Calculated properties

strontium neptunium molybdenum oxide (Sr2NpMoO6) (space group P21/c) / r2SCAN+U / electron effective mass m_n* (density of states): 13 m0 / electron effective density of states (Nc) at 300 K: 1.2e+21 per cm³ / energy separation to the next conduction band of the same spin: 0.00 eV / spin splitting between the conduction band edges: 0.47 eV / hole mass: 3.7 m0 / density-of-states mass m_d* for holes: 2.1 m0
MgPdSn4 intermetallic (space group I4/mcm) / DFT (r2SCAN) (remark: metallic, and in good metals electrons carry most of the heat) / Pugh's ductility index (B/G): 4.38 / longitudinal acoustic velocity: 3.20 km s⁻¹ / transverse sound velocity: 1.34 km s⁻¹ / average speed of sound: 1.51 km s⁻¹ / T_D: 157 K / minimum lattice thermal conductivity κ_min: 0.40 W m-1 K-1
YP5O14 (space group P1) / DFT (r2SCAN) / electron effective mass: 0.56 m0
CoPa2S6 (space group P21/c) / r2SCAN shifted to the HSE06 gap / refractive index n (λ → ∞): 3.74 / ε_inf: 14.0 / refractive index at 589 nm: 3.97 / birefringence in the long-wavelength limit: 0.220 / refractive-index anisotropy at 589 nm: 0.178 / direct-transition absorption onset at α = 1 × 10⁴ cm⁻¹: 1.23 eV
mercury manganese bromide (HgMnBr4) (space group R-3m) / r2SCAN+U+rVV10 shifted to the HSE06 gap / ordinary refractive index at 589 nm: 2.18 / refractive index at 589 nm for light polarized along c: 2.15
Sc2ZrSe4 (space group C2/m) / DFT (r2SCAN) / average Bader charge of Sc: 1.69 e / average Bader charge of Zr: 1.67 e / average Bader charge of Se: -1.26 e
Nb2Cu3Zn intermetallic (space group P63/mmc) / DFT (r2SCAN) / CIELAB lightness L*: 83 / color coordinate a*: -2 / b* value: 6 / C* value in CIELAB color space: 6
C18H32Cl2N2O4 (space group P-1) / r2SCAN+rVV10 / modulus of rigidity (G): 5.1 GPa / E: 13.6 GPa / Poisson coefficient: 0.33 / density: 1.39 g/cm3 / K: 12.9 GPa / universal elastic anisotropy (A_U): 3.2
NaZnSiO3(OH) (space group P212121) / DFT (r2SCAN) / single-crystal elastic constant C11: 128 GPa / single-crystal elastic constant C12: 42.2 GPa / single-crystal elastic constant C13: 46.4 GPa / single-crystal elastic constant C22: 120 GPa / single-crystal elastic constant C23: 55.4 GPa / single-crystal elastic constant C33: 120 GPa
cerium rhodium antimonide (CeRhSb) (space group F-43m) / r2SCAN + spin-orbit coupling / r2SCAN gap with SOC: 0.25 eV
SrRh3Ga2 intermetallic (space group P6/mmm) / DFT (r2SCAN) / hyperbolic window width: 0.00 eV / average interband ε₂ between 800 and 2500 nm: 34
Nd2ThPN5 (space group I4/mcm) / DFT (r2SCAN) / electron mass m* in the basal (ab) plane: 1.4 m0 / electron effective mass along the c axis: 0.58 m0
BaCu5In intermetallic (space group I-4m2) / DFT (r2SCAN) / barium 5p occupation number per atom: 6.0 / mean energy of the filled barium 5p states measured from the Fermi level: -13.20 eV / copper 3d occupation number per atom: 9.8 / mean energy of the filled copper 3d states measured from the Fermi level: -2.86 eV / indium 5s occupation number per atom: 1.4 / mean energy of the filled indium 5s states measured from the Fermi level: -6.04 eV
AlTeI (space group C2/m) / r2SCAN+rVV10 / average atomic basin volume of aluminum from Bader analysis: 8.0 Å³ / average atomic basin volume of tellurium from Bader analysis: 48.4 Å³ / average atomic basin volume of iodine from Bader analysis: 51.5 Å³
La2RhSn6 intermetallic (space group Amm2) / DFT (r2SCAN) / tin 5s occupation number per atom: 1.4 / mean energy of the filled tin 5s states measured from the Fermi level: -7.19 eV / tin 5p occupation number per atom: 2.6 / mean energy of the filled tin 5p states measured from the Fermi level: -2.46 eV
bismuth tin telluride (BiSn3Te6) (space group P21/m) / r2SCAN+rVV10 / average Bader charge of Bi: 0.77 e / average Bader charge of Sn: 0.76 e / average Bader charge of Te: -0.51 e
yttrium silver silicide (Y5AgSi2) (space group I4/mcm) / DFT (r2SCAN) / average atomic basin volume of yttrium from Bader analysis: 19.6 Å³ / average atomic basin volume of silver from Bader analysis: 43.2 Å³ / average atomic basin volume of silicon from Bader analysis: 30.8 Å³
radium copper hydride (Ra3Cu2H8) (space group R-3m) / DFT (r2SCAN) / average atomic basin volume of radium from Bader analysis: 30.2 Å³ / average atomic basin volume of copper from Bader analysis: 16.9 Å³ / average atomic basin volume of hydrogen from Bader analysis: 10.1 Å³
Ni2FeV3(PO4)6 (space group P1) / hybrid DFT (HSE06) / calculated smallest direct gap: 1.73 eV
Y4PdCu3 intermetallic (space group Pmm2) / DFT (r2SCAN) / CIELAB lightness L*: 79 / color coordinate a*: 1 / b* value: 11 / C* value in CIELAB color space: 12
magnesium palladium platinum antimonide (MgPd4PtSb) (space group P4/mmm) / DFT (r2SCAN) / E_f: -0.52 eV/atom
barium iridium bromide (Ba4IrBr3) (space group P2/c) / r2SCAN+rVV10 / average Bader charge of Ba: 1.21 e / average Bader charge of Ir: -2.21 e / average Bader charge of Br: -0.88 e
potassium zinc phosphide (K2Zn5P4) (space group Cmcm) / hybrid DFT (HSE06) / calculated electronic band gap: 1.67 eV
Hf2Pt2InBi intermetallic (space group I-42d) / r2SCAN + spin-orbit coupling / spin splitting of the valence band: 15 meV / linear-in-k valence-band spin-splitting parameter: 0.12 eV Å / spin-splitting energy ΔE (CB): 34 meV / SOC-induced spin-splitting parameter α (conduction band): 0.46 eV Å